Calculations on a •C≡Si_3 centre near the polar-face 4H-SiC/SiO$_{2}$ interface (0.8 Å into the 4H-SiC from interface 2, the C face, (000-1), of 4H-SiC against SiO2, total charge 0, reaction: C-H + HF → C-F + H2) with HSE06 (remark: one path at one site in one model; not checked against measurements) yield an activation barrier in the forward direction of 5.23 eV, an E$_{a}$,rev of 2.98 eV and a ΔE$_{rxn}$ of 2.25 eV.